First-principles data

MGGAC gives HfZr2Ti4N7 (R3m) a density of states within about 0.4 eV of the Fermi energy of 0.376 states/eV per atom. PBEsol gives the (100) surface of LiZnPO4 (I-4) (9.5 Å film) a surface energy σ of 0.65 J m-2.